First-principles data

1. Ti5Si3 (P63/mcm, hexagonal), diffusion of interstitial Ge: optB86b-vdW on r2SCAN geometries (remark: not checked against measurements) migration barrier (along [001]) 2.42 eV, upper bound on the migration barrier (in all three dimensions) 5.02 eV, solution energy at the highest saddle (against bulk Ge) 2.10 eV, energy of the true interstitial above the lowest form, where it takes a host atom's site 0.07 eV, migration barrier as a true interstitial, never resting on a host atom's site 2.35 eV